Relaxed structures from a DFT study of a Ge vacancy near the interface of SiO2 on relaxed Si0.25Ge0.75(001)

They can include metastable forms and reference structures, such as a clean host or a free molecule. Learned potentials proposed many of the starting structures, and made any amorphous part.

A periodic cell (Ge69H4O72Si66, charge +1, net moment 1 μB), relaxed in HSE06:
211
Lattice="11.2212 0 0 0 11.2212 0 0.0683 0.5976 30.4881" pbc="T T T"
O 10.687 5.15 0.253
O 3.47 0.096 0.396
O 11.196 0.227 0.398
Ge 6.642 1.19 0.372
Ge 1.686 7.322 0.497
O 5.184 9.408 0.549
Si 4.853 4.88 0.733
Si 6.702 6.483 0.679
Si 10.068 10.319 0.767
Si 9.474 4.326 0.983
Si 0.719 1.517 1.081
Si 5.929 8.493 1.682
Si 2.741 0.514 1.83
Ge 8.413 0.365 1.87
Ge 5.753 2.974 1.869
Ge 3.007 5.855 1.911
Ge 0.132 8.625 1.909
Ge 8.328 5.877 2.284
Ge 9.955 2.311 2.455
Ge 1.655 10.028 3.205
Ge 7.171 9.968 3.236
Ge 4.258 1.668 3.292
Ge 1.579 4.409 3.288
Ge 4.417 7.331 3.269
Ge 9.938 7.297 3.401
Ge 7.089 4.253 3.525
Ge 5.685 0.145 4.62
Si 8.775 2.976 4.635
Si 2.953 3.064 4.733
Ge 0.12 5.788 4.704
Si 3.016 8.673 4.72
Si 8.551 8.684 4.746
Ge 5.657 5.806 4.78
Ge 0.283 11.313 4.797
Ge 7.248 1.554 5.95
Ge 1.555 1.682 6.111
Si 4.295 4.412 6.15
Si 9.973 4.392 6.103
Ge 1.584 7.241 6.051
Ge 7.159 7.235 6.093
Si 4.334 10.037 6.106
Si 9.918 10.035 6.108
Ge 5.793 2.995 7.415
Ge 2.95 0.177 7.522
Ge 8.551 0.187 7.513
Ge 0.108 3.028 7.539
Ge 2.915 5.802 7.533
Ge 8.552 5.783 7.489
Ge 0.143 8.627 7.489
Ge 5.715 8.633 7.502
Ge 4.352 1.641 8.914
Ge 7.148 4.378 8.93
Ge 4.301 7.241 8.941
Ge 9.911 7.227 8.929
Ge 7.131 10.008 8.94
Ge 9.923 1.611 8.954
Ge 1.522 4.402 8.971
Ge 1.536 10.008 8.963
Si 2.95 3.025 10.332
Si 8.545 3.005 10.342
Ge 5.687 5.782 10.331
Si 8.508 8.619 10.328
Ge 0.069 5.78 10.361
Si 2.926 8.611 10.366
Ge 0.095 11.404 10.38
Ge 5.712 11.409 10.361
Ge 1.553 1.639 11.747
Si 4.282 4.399 11.726
Si 9.885 4.366 11.737
Ge 1.511 7.187 11.735
Ge 7.098 7.219 11.726
Si 4.304 9.993 11.72
Si 9.873 9.979 11.697
Ge 7.152 1.634 11.751
Ge 5.713 3.078 13.122
Ge 8.483 5.754 13.11
Ge 11.225 8.561 13.07
Ge 2.962 11.398 13.126
Ge 8.542 11.378 13.142
Ge 0.082 3.033 13.169
Ge 2.881 5.733 13.174
Ge 5.642 8.596 13.162
Ge 1.437 9.969 14.403
Ge 4.39 1.627 14.54
Ge 9.895 1.616 14.596
Ge 7.055 4.484 14.642
Ge 9.87 7.116 14.551
Ge 4.183 7.207 14.616
Ge 7.14 9.945 14.559
Ge 1.483 4.369 14.701
Si 8.467 3.029 15.949
Si 8.53 8.543 15.942
Si 2.688 8.6 15.916
Ge 0.12 11.355 15.928
Si 2.913 2.875 15.991
Ge 5.801 11.397 15.969
Ge 0.043 5.829 16.133
Ge 5.615 5.921 16.108
Ge 3.818 10.384 16.995
Si 2.084 0.867 17.089
Si 10.332 9.537 17.115
Si 7.245 1.587 17.333
Si 4.298 4.285 17.315
Si 0.849 7.847 17.283
Ge 9.933 4.187 17.474
Si 7.08 7.38 17.451
H 10.955 3.129 17.919
O 8.442 0.948 18.283
O 3.354 5.111 18.413
O 7.782 6.237 18.355
Si 5.541 2.67 18.524
O 6.497 8.479 18.529
H 4.033 10.028 18.463
O 9.887 9.984 18.638
O 1.897 0.809 18.743
O 1.004 7.691 18.934
O 4.413 1.554 18.962
Si 8.879 5.448 19.234
Si 8.984 11.105 19.378
O 0.934 5.173 19.507
Si 2.965 1.577 19.691
O 2.376 3.057 19.749
Si 2.442 4.636 19.665
O 9.96 6.528 19.784
O 6.105 3.281 19.906
Si 0.342 6.612 19.952
Si 6.635 9.163 19.998
O 7.654 10.411 19.984
O 9.902 0.606 20.515
O 8.109 4.807 20.517
O 5.17 9.661 20.509
Si 6.646 4.303 21.01
O 3.006 5.151 21.067
O 7.181 8.117 21.122
O 3.14 1.027 21.18
O 5.583 5.509 21.159
O 3.922 7.54 21.424
O 0.707 6.884 21.492
Si 4.17 5.988 21.77
Si 4.384 9.037 21.796
Si 10.497 11.434 21.981
O 3.088 9.889 22.219
O 10.097 9.882 22.16
O 0.885 11.517 22.19
O 6.74 3.487 22.386
Si 2.491 11.395 22.38
Si 6.927 8.143 22.728
O 5.506 8.904 22.982
O 9.765 1.124 23.099
Si 0.379 6.64 23.052
O 6.903 6.621 23.259
O 10.949 5.198 23.412
O 4.035 5.723 23.361
O 10.437 7.65 23.47
O 8.09 8.917 23.521
Si 9.693 9.053 23.474
O 2.981 0.704 23.826
Si 6.423 3.082 23.913
O 1.724 6.852 23.922
O 5.033 2.295 24.113
O 7.559 2.029 24.343
Si 9.144 1.796 24.432
O 9.828 3.227 24.643
Si 3.062 6.215 24.566
Si 10.066 4.805 24.716
Si 7.115 5.926 24.706
O 6.41 4.466 24.769
O 10.198 9.797 24.782
Si 3.952 1.404 24.916
O 8.698 5.657 24.874
O 3.848 7.342 25.419
O 2.69 4.975 25.53
O 9.375 0.852 25.727
O 3.05 2.394 25.821
O 6.467 6.975 25.779
O 4.653 11.569 25.945
O 10.927 5.107 26.047
Si 10.201 10.733 26.059
Si 5.087 7.575 26.435
O 0.517 11.127 26.357
Si 3.102 3.814 26.57
O 5.096 9.143 26.864
O 4.569 4.123 27.165
Si 4.411 10.58 27.217
O 9.613 9.887 27.32
O 2.815 10.461 27.44
Si 10.68 5.005 27.624
Si 1.36 11.066 27.727
O 4.868 6.698 27.779
O 2.159 3.743 27.873
O 9.194 5.548 27.981
O 10.862 3.474 28.162
Si 5.16 5.171 28.228
O 6.734 4.813 28.301
O 1.351 1.322 28.365
O 0.533 5.984 28.352
Si 1.067 2.874 28.673
Si 10.283 9.515 28.744
O 0.606 10.025 28.719
O 4.966 11.16 28.653
Si 7.998 5.457 29.047
O 10.296 7.962 29.184
H 7.296 2.352 29.57
O 4.505 5.015 29.698
Si 0.155 6.831 29.68
O 7.508 6.888 29.681
O 9.476 10.335 29.882
O 1.134 3.089 30.293
O 8.499 4.497 30.271
H 2.684 8.908 30.288
Si 4.983 11.415 30.269

A periodic cell (Ge69H4O72Si66, charge +1, net moment 1 μB), relaxed in HSE06:
211
Lattice="11.2212 0 0 0 11.2212 0 0.0683 0.5976 30.4881" pbc="T T T"
O 10.82 5.335 0.032
O 11.054 0.407 0.345
O 3.459 0.079 0.368
Ge 1.723 7.438 0.427
Ge 6.604 1.199 0.465
Si 0.687 1.797 0.469
O 5.229 9.358 0.546
Si 9.874 4.22 0.721
Si 4.9 4.878 0.727
Si 6.851 6.369 0.716
Si 10.077 10.393 0.771
O 10.823 2.918 1.09
Si 2.599 0.671 1.675
Si 5.919 8.392 1.687
Ge 2.987 5.87 1.831
Ge 8.291 0.175 1.938
Ge 5.702 2.973 1.93
Ge 0.139 8.679 1.885
Ge 8.568 5.568 2.207
Ge 1.594 10.152 3.17
Ge 4.147 1.665 3.264
Ge 1.601 4.457 3.308
Ge 4.351 7.329 3.251
Ge 9.931 7.256 3.33
Ge 7.054 9.819 3.313
Ge 7.071 4.245 3.53
Ge 9.52 1.413 3.625
Ge 5.575 0.116 4.611
Si 2.945 8.732 4.64
Ge 0.114 0.183 4.704
Ge 0.102 5.806 4.708
Ge 5.635 5.814 4.736
Si 8.533 8.601 4.749
Si 2.906 3.066 4.752
Si 8.489 3.046 4.96
Ge 1.544 7.28 6.039
Ge 7.037 1.483 6.111
Ge 1.488 1.664 6.11
Si 4.266 4.418 6.138
Ge 7.115 7.207 6.116
Si 4.253 10.016 6.116
Si 9.883 9.992 6.111
Si 9.947 4.436 6.18
Ge 2.879 0.196 7.513
Ge 5.669 3.007 7.511
Ge 2.883 5.826 7.505
Ge 8.512 5.801 7.548
Ge 0.085 8.628 7.505
Ge 5.666 8.631 7.497
Ge 8.5 11.358 7.53
Ge 0.073 3.019 7.557
Ge 4.265 7.234 8.948
Ge 4.257 1.615 8.966
Ge 9.873 1.599 8.957
Ge 1.494 4.413 8.964
Ge 7.11 4.368 8.964
Ge 9.879 7.239 8.97
Ge 1.492 10.007 8.97
Ge 7.08 9.983 8.967
Ge 5.646 5.781 10.348
Si 2.889 3.033 10.36
Si 8.509 2.99 10.361
Ge 0.037 5.776 10.373
Si 2.889 8.615 10.365
Si 8.467 8.618 10.361
Ge 0.053 11.4 10.387
Ge 5.669 11.408 10.378
Si 4.245 4.397 11.743
Si 9.856 4.357 11.749
Ge 1.483 7.189 11.742
Ge 7.062 7.209 11.746
Si 4.264 9.989 11.733
Si 9.834 9.986 11.716
Ge 1.498 1.641 11.764
Ge 7.113 1.626 11.769
Ge 5.68 3.077 13.139
Ge 8.45 5.743 13.121
Ge 11.197 8.565 13.074
Ge 2.927 11.407 13.131
Ge 0.048 3.034 13.194
Ge 2.851 5.738 13.187
Ge 5.607 8.594 13.171
Ge 8.509 11.385 13.164
Ge 1.407 9.979 14.407
Ge 9.846 7.111 14.545
Ge 4.356 1.631 14.557
Ge 9.862 1.622 14.618
Ge 4.158 7.208 14.631
Ge 7.105 9.942 14.564
Ge 1.463 4.37 14.716
Ge 7.024 4.478 14.663
Si 8.509 8.54 15.929
Si 2.666 8.612 15.913
Ge 0.097 11.364 15.94
Si 2.896 2.888 16.023
Si 8.443 3.033 15.977
Ge 5.769 11.392 15.976
Ge 11.24 5.833 16.132
Ge 5.588 5.923 16.129
Ge 3.785 10.391 17.011
Si 2.058 0.881 17.11
Si 10.306 9.534 17.104
Si 7.219 1.572 17.337
Si 0.828 7.853 17.26
Si 4.281 4.296 17.366
Si 7.069 7.386 17.441
Ge 9.913 4.208 17.494
H 10.938 3.156 17.945
O 8.408 0.921 18.291
O 7.777 6.276 18.38
Si 5.541 2.667 18.543
O 3.338 5.097 18.484
O 6.473 8.512 18.486
H 3.998 10.032 18.478
O 9.862 9.959 18.632
O 1.87 0.83 18.764
O 0.997 7.712 18.908
O 4.379 1.588 18.974
Si 8.878 5.485 19.255
Si 8.972 11.084 19.38
O 0.919 5.213 19.584
Si 2.939 1.592 19.716
Si 2.415 4.642 19.736
O 2.328 3.062 19.827
O 9.956 6.566 19.817
O 6.178 3.209 19.925
Si 0.339 6.675 19.967
Si 6.616 9.149 19.974
O 7.654 10.383 20.014
O 9.92 0.592 20.491
O 8.115 4.826 20.533
O 5.155 9.642 20.502
Si 6.668 4.27 21.017
O 2.972 5.155 21.146
O 5.555 5.435 21.12
O 7.14 8.043 21.051
O 3.157 1.009 21.189
O 0.724 7.066 21.481
O 3.957 7.509 21.481
Si 4.192 5.949 21.806
Si 4.407 9.021 21.812
Si 10.525 11.436 21.958
O 10.099 9.893 22.152
O 0.912 11.493 22.197
O 3.119 9.878 22.258
O 6.781 3.482 22.41
Si 2.52 11.385 22.399
Si 6.928 8.059 22.66
Si 0.488 6.77 23.047
O 5.562 8.9 22.967
O 9.812 1.154 23.059
O 6.832 6.544 23.204
O 10.973 5.352 23.301
O 4.124 5.658 23.4
O 8.154 8.724 23.428
Si 9.709 9.082 23.48
O 10.696 7.848 23.653
O 3.019 0.717 23.838
Si 6.492 3.064 23.938
O 1.859 6.839 23.888
O 5.095 2.291 24.148
Si 9.224 1.882 24.372
O 7.619 1.991 24.356
O 9.803 3.366 24.407
Si 10.1 4.917 24.591
Si 3.151 6.186 24.59
Si 7.154 5.934 24.671
O 6.532 4.441 24.808
O 8.756 5.792 24.791
O 9.884 9.976 24.771
Si 4 1.403 24.933
O 3.923 7.32 25.446
O 2.75 4.974 25.579
O 9.632 1.112 25.739
O 6.536 6.992 25.747
O 3.112 2.398 25.847
O 10.986 5.119 25.923
Si 10.217 10.862 26.027
O 4.688 11.555 25.961
O 0.601 10.939 26.223
Si 5.172 7.567 26.444
Si 3.194 3.812 26.607
O 5.166 9.133 26.884
O 4.682 4.114 27.151
Si 4.462 10.56 27.23
O 9.584 10.137 27.336
O 2.863 10.406 27.439
Si 10.78 5.107 27.506
Si 1.405 11.037 27.617
O 5.008 6.677 27.79
O 9.286 5.621 27.879
O 2.299 3.749 27.953
O 1.368 1.348 28.097
O 10.987 3.606 28.119
O 0.629 6.159 28.141
Si 5.292 5.143 28.224
O 6.861 4.759 28.297
Si 1.129 2.853 28.626
Si 10.271 9.665 28.714
O 0.604 10.148 28.713
O 4.996 11.147 28.673
Si 8.145 5.424 28.995
O 10.318 8.084 29.015
Si 0.255 7.022 29.465
H 7.388 2.313 29.71
O 4.623 4.972 29.686
O 7.617 6.81 29.693
O 9.458 10.392 29.907
O 8.772 4.424 30.13
Si 4.988 11.378 30.295
H 2.781 9.05 30.35

A periodic cell (Ge69H4O72Si66), relaxed in HSE06:
211
Lattice="11.2212 0 0 0 11.2212 0 0.0683 0.5976 30.4881" pbc="T T T"
O 10.678 5.149 0.24
O 3.464 0.085 0.412
O 11.189 0.233 0.414
Ge 6.646 1.167 0.397
Ge 1.707 7.298 0.533
O 5.181 9.388 0.551
Si 6.706 6.462 0.714
Si 4.833 4.883 0.767
Si 10.061 10.324 0.791
Si 9.501 4.312 1.011
Si 0.711 1.522 1.119
Si 5.908 8.475 1.702
Si 2.738 0.512 1.849
Ge 8.401 0.351 1.921
Ge 5.744 2.962 1.874
Ge 0.127 8.614 1.917
Ge 2.964 5.792 1.983
Ge 8.348 5.866 2.309
Ge 9.981 2.279 2.503
Ge 1.394 4.185 3.064
Ge 7.154 9.942 3.248
Ge 1.65 10.023 3.214
Ge 4.244 1.681 3.318
Ge 4.385 7.315 3.263
Ge 9.967 7.274 3.437
Ge 7.085 4.244 3.53
Ge 5.678 0.143 4.624
Ge 0.204 5.722 4.642
Si 8.774 2.982 4.657
Si 2.9 3.131 4.677
Si 3.009 8.669 4.733
Ge 0.268 0.124 4.775
Ge 5.649 5.808 4.781
Si 8.555 8.672 4.751
Ge 7.242 1.553 5.955
Ge 1.561 7.221 6.032
Ge 1.573 1.701 6.088
Si 4.273 4.4 6.128
Si 9.998 4.415 6.088
Ge 7.158 7.227 6.095
Si 4.328 10.038 6.111
Si 9.919 10.044 6.099
Ge 5.781 3.001 7.405
Ge 2.94 0.187 7.513
Ge 8.551 0.187 7.513
Ge 0.112 3.027 7.525
Ge 2.916 5.808 7.521
Ge 8.56 5.78 7.485
Ge 0.145 8.627 7.473
Ge 5.714 8.631 7.5
Ge 4.348 1.641 8.91
Ge 9.927 1.617 8.948
Ge 7.149 4.373 8.921
Ge 4.297 7.238 8.938
Ge 9.912 7.233 8.923
Ge 7.132 10.007 8.939
Ge 1.524 4.402 8.961
Ge 1.533 10.007 8.954
Si 2.95 3.028 10.33
Si 8.547 3.006 10.34
Ge 5.689 5.782 10.325
Si 8.509 8.62 10.329
Ge 0.069 5.781 10.353
Si 2.926 8.615 10.361
Ge 0.096 11.404 10.374
Ge 5.71 11.411 10.356
Ge 1.551 1.64 11.744
Ge 7.153 1.633 11.747
Si 4.283 4.402 11.723
Si 9.887 4.368 11.734
Ge 1.511 7.189 11.73
Ge 7.098 7.218 11.723
Si 4.304 9.995 11.719
Si 9.874 9.983 11.696
Ge 5.714 3.079 13.12
Ge 8.485 5.756 13.109
Ge 11.227 8.563 13.068
Ge 2.962 11.4 13.125
Ge 8.542 11.38 13.143
Ge 0.084 3.035 13.168
Ge 2.882 5.737 13.172
Ge 5.643 8.597 13.161
Ge 1.438 9.971 14.405
Ge 4.39 1.63 14.54
Ge 9.895 1.618 14.596
Ge 7.055 4.484 14.642
Ge 9.871 7.12 14.552
Ge 4.182 7.211 14.617
Ge 7.14 9.946 14.56
Ge 1.484 4.371 14.7
Si 8.53 8.545 15.947
Si 2.688 8.602 15.921
Ge 0.121 11.358 15.931
Si 2.914 2.879 15.994
Si 8.466 3.029 15.952
Ge 5.802 11.398 15.971
Ge 0.045 5.833 16.134
Ge 5.615 5.924 16.11
Ge 3.817 10.388 17
Si 2.085 0.872 17.094
Si 10.333 9.54 17.12
Si 7.245 1.587 17.337
Si 4.298 4.288 17.32
Si 0.849 7.848 17.288
Ge 9.932 4.191 17.474
Si 7.081 7.381 17.455
H 10.952 3.136 17.931
O 8.438 0.952 18.299
O 3.356 5.107 18.427
O 7.779 6.242 18.368
Si 5.544 2.673 18.526
O 6.498 8.48 18.539
H 4.03 10.035 18.47
O 9.889 9.988 18.645
O 1.898 0.819 18.751
O 1.005 7.692 18.943
O 4.415 1.562 18.976
Si 8.88 5.449 19.238
Si 8.986 11.106 19.386
O 0.934 5.173 19.523
Si 2.967 1.581 19.701
Si 2.443 4.639 19.679
O 2.378 3.06 19.78
O 9.96 6.529 19.795
O 6.115 3.281 19.91
Si 0.342 6.615 19.961
Si 6.639 9.161 20.007
O 7.658 10.409 19.998
O 9.905 0.604 20.527
O 8.112 4.811 20.527
O 5.175 9.66 20.524
Si 6.649 4.304 21.014
O 3.004 5.164 21.08
O 7.184 8.115 21.132
O 3.143 1.022 21.189
O 5.582 5.508 21.16
O 0.703 6.892 21.503
O 3.93 7.542 21.455
Si 4.175 5.986 21.787
Si 4.394 9.041 21.815
Si 10.501 11.432 21.993
O 3.098 9.893 22.24
O 10.101 9.879 22.172
O 0.89 11.514 22.202
O 6.736 3.49 22.393
Si 2.497 11.398 22.395
Si 6.934 8.14 22.738
O 5.521 8.913 22.997
O 9.771 1.123 23.109
Si 0.392 6.641 23.065
O 6.898 6.617 23.264
O 10.955 5.203 23.423
O 4.046 5.706 23.375
O 10.467 7.662 23.503
O 8.104 8.901 23.532
Si 9.705 9.054 23.492
O 2.983 0.714 23.839
Si 6.426 3.084 23.921
O 1.745 6.843 23.925
O 5.04 2.293 24.123
O 7.566 2.034 24.345
Si 9.151 1.8 24.442
O 9.837 3.231 24.643
Si 3.075 6.203 24.583
Si 10.073 4.809 24.729
Si 7.119 5.928 24.715
O 6.415 4.467 24.778
O 10.193 9.818 24.792
Si 3.959 1.406 24.935
O 8.702 5.66 24.87
O 3.863 7.333 25.428
O 2.696 4.97 25.549
O 9.375 0.862 25.741
O 3.063 2.397 25.84
O 6.478 6.981 25.784
O 4.663 11.566 25.954
O 10.924 5.112 26.062
Si 10.203 10.744 26.079
O 0.519 11.141 26.364
Si 5.098 7.573 26.451
Si 3.11 3.815 26.599
O 5.1 9.143 26.869
O 4.579 4.13 27.183
Si 4.414 10.579 27.232
O 9.618 9.895 27.334
O 2.814 10.46 27.425
Si 10.683 5.007 27.645
Si 1.366 11.071 27.736
O 4.888 6.696 27.791
O 2.169 3.741 27.898
O 9.193 5.533 27.999
O 10.874 3.471 28.164
O 6.741 4.8 28.33
Si 5.171 5.169 28.259
O 1.367 1.325 28.37
O 0.539 5.991 28.357
Si 1.072 2.872 28.699
O 0.614 10.028 28.72
O 4.957 11.154 28.666
Si 10.291 9.52 28.762
Si 8.008 5.439 29.084
O 10.307 7.965 29.182
H 7.294 2.317 29.586
O 4.5 5.026 29.717
Si 0.169 6.838 29.694
O 7.514 6.87 29.709
O 9.483 10.342 29.891
O 1.124 3.082 30.311
O 8.517 4.475 30.299
H 2.679 8.898 30.307
Si 4.98 11.407 30.292

A periodic cell (Ge69H4O72Si66, charge -1, net moment 1 μB), relaxed in HSE06:
211
Lattice="11.2212 0 0 0 11.2212 0 0.0683 0.5976 30.4881" pbc="T T T"
O 10.646 5.155 0.215
O 3.431 0.112 0.409
O 11.186 0.255 0.414
Ge 6.625 1.191 0.403
Ge 1.689 7.315 0.553
O 5.148 9.422 0.578
Si 6.677 6.499 0.696
Si 4.824 4.905 0.763
Si 10.059 10.351 0.809
Si 9.454 4.332 0.994
Si 0.693 1.548 1.141
Si 5.902 8.494 1.703
Ge 8.393 0.385 1.923
Si 2.71 0.511 1.867
Ge 5.728 2.983 1.88
Ge 0.131 8.647 1.94
Ge 2.962 5.807 1.988
Ge 8.319 5.901 2.285
Ge 9.963 2.344 2.466
Ge 1.401 4.186 3.069
Ge 7.164 9.953 3.248
Ge 4.232 1.685 3.318
Ge 4.407 7.308 3.276
Ge 1.649 10.033 3.265
Ge 9.955 7.284 3.429
Ge 7.095 4.255 3.521
Ge 5.677 0.147 4.621
Si 8.788 2.999 4.618
Ge 0.2 5.729 4.634
Ge 0.135 0.195 4.655
Si 2.879 3.11 4.694
Si 3.024 8.665 4.714
Ge 5.657 5.789 4.779
Si 8.566 8.684 4.763
Ge 7.266 1.554 5.933
Ge 1.57 7.221 6.025
Ge 1.543 1.636 6.057
Si 4.271 4.384 6.124
Si 10.004 4.411 6.081
Ge 7.162 7.223 6.087
Si 4.332 10.032 6.109
Si 9.967 10.034 6.097
Ge 5.792 2.988 7.391
Ge 2.936 0.197 7.493
Ge 8.57 0.173 7.487
Ge 0.124 3.008 7.496
Ge 2.917 5.798 7.508
Ge 8.569 5.778 7.477
Ge 0.137 8.612 7.47
Ge 5.719 8.629 7.49
Ge 4.358 1.621 8.897
Ge 9.93 1.613 8.931
Ge 1.527 4.383 8.944
Ge 7.156 4.366 8.909
Ge 4.301 7.231 8.926
Ge 9.93 7.216 8.924
Ge 1.542 9.997 8.937
Ge 7.148 10.002 8.923
Si 2.959 3.016 10.314
Si 8.553 2.998 10.329
Ge 0.076 5.759 10.347
Ge 5.693 5.774 10.311
Si 2.93 8.61 10.349
Si 8.52 8.612 10.316
Ge 5.721 11.401 10.344
Ge 0.101 11.395 10.354
Ge 1.556 1.63 11.728
Ge 7.159 1.623 11.736
Si 4.287 4.393 11.711
Si 9.894 4.355 11.729
Ge 1.516 7.178 11.716
Ge 7.104 7.211 11.71
Si 4.312 9.987 11.708
Si 9.881 9.977 11.685
Ge 5.719 3.07 13.108
Ge 8.491 5.75 13.098
Ge 11.233 8.556 13.056
Ge 2.966 11.392 13.112
Ge 8.549 11.373 13.134
Ge 0.09 3.021 13.16
Ge 2.887 5.73 13.161
Ge 5.649 8.59 13.151
Ge 1.442 9.964 14.396
Ge 4.392 1.625 14.529
Ge 9.873 7.117 14.543
Ge 9.9 1.61 14.589
Ge 7.059 4.479 14.63
Ge 4.185 7.205 14.607
Ge 7.144 9.941 14.552
Ge 1.487 4.365 14.688
Si 8.467 3.023 15.942
Si 8.534 8.542 15.943
Si 2.691 8.596 15.915
Ge 0.126 11.351 15.925
Si 2.915 2.873 15.985
Ge 5.804 11.394 15.963
Ge 0.049 5.831 16.125
Ge 5.619 5.921 16.1
Ge 3.819 10.383 16.994
Si 2.088 0.867 17.089
Si 10.336 9.537 17.116
Si 7.245 1.586 17.33
Si 4.298 4.285 17.305
Si 0.851 7.844 17.283
Si 7.079 7.381 17.448
Ge 9.929 4.191 17.463
H 10.945 3.138 17.936
O 8.436 0.955 18.302
O 3.357 5.105 18.418
O 7.772 6.247 18.375
Si 5.543 2.677 18.516
O 6.497 8.482 18.537
H 4.029 10.034 18.466
O 9.893 9.989 18.645
O 1.903 0.816 18.75
O 1.004 7.688 18.943
O 4.421 1.562 18.978
Si 8.876 5.445 19.23
Si 8.988 11.107 19.381
O 0.934 5.169 19.521
Si 2.971 1.581 19.695
Si 2.445 4.638 19.669
O 2.38 3.06 19.777
O 9.958 6.523 19.792
O 6.097 3.299 19.902
Si 0.339 6.61 19.955
Si 6.638 9.164 20.002
O 7.662 10.408 19.999
O 9.905 0.607 20.526
O 8.109 4.81 20.524
O 5.176 9.669 20.521
Si 6.641 4.314 21.008
O 3.007 5.166 21.07
O 7.178 8.12 21.132
O 3.144 1.029 21.188
O 5.582 5.524 21.166
O 3.922 7.552 21.441
O 0.696 6.882 21.5
Si 4.169 5.997 21.78
Si 4.389 9.049 21.807
Si 10.5 11.445 21.993
O 3.093 9.901 22.235
O 10.102 9.894 22.182
O 0.889 11.527 22.203
O 6.723 3.497 22.386
Si 2.496 11.408 22.395
Si 6.928 8.15 22.738
O 5.51 8.917 22.993
O 9.769 1.142 23.105
Si 0.374 6.644 23.062
O 6.9 6.63 23.269
O 10.939 5.207 23.43
O 4.03 5.726 23.369
O 10.439 7.662 23.482
O 8.091 8.926 23.528
Si 9.694 9.064 23.496
O 2.984 0.719 23.84
Si 6.414 3.096 23.916
O 1.723 6.857 23.923
O 5.027 2.308 24.122
O 7.554 2.042 24.333
Si 9.138 1.808 24.44
Si 3.058 6.22 24.579
O 9.819 3.24 24.654
Si 10.061 4.819 24.743
Si 7.108 5.941 24.723
O 6.406 4.478 24.771
O 10.188 9.807 24.805
Si 3.95 1.421 24.94
O 8.69 5.671 24.884
O 3.844 7.356 25.415
O 2.68 4.985 25.54
O 9.352 0.858 25.728
O 3.044 2.415 25.831
O 6.455 6.995 25.782
O 4.659 11.591 25.963
O 10.919 5.121 26.067
Si 10.189 10.748 26.086
Si 5.074 7.592 26.449
O 0.501 11.16 26.36
Si 3.091 3.832 26.598
O 5.08 9.163 26.862
O 4.563 4.147 27.171
Si 4.399 10.6 27.242
O 9.604 9.912 27.344
O 2.797 10.486 27.409
Si 10.673 5.034 27.656
Si 1.35 11.095 27.735
O 4.847 6.712 27.781
O 2.152 3.761 27.895
O 9.181 5.568 27.984
O 10.861 3.499 28.176
O 6.73 4.847 28.28
Si 5.155 5.188 28.25
O 1.35 1.351 28.357
O 0.531 6.022 28.353
Si 1.058 2.894 28.713
O 0.604 10.048 28.714
O 4.935 11.164 28.677
Si 10.281 9.542 28.777
Si 7.985 5.481 29.063
O 10.298 7.986 29.182
H 7.259 2.334 29.58
O 4.501 5.029 29.708
Si 0.157 6.857 29.705
O 7.484 6.91 29.682
O 9.481 10.367 29.903
O 1.124 3.097 30.318
O 8.47 4.508 30.271
H 2.659 8.9 30.3
Si 4.954 11.435 30.31
